Task: estimate the rev-vdW-DF2 result for ordered AlSe0.75S0.25 in P3m1.
Answer: hole effective mass (harmonic mean over directions) 0.445 m_e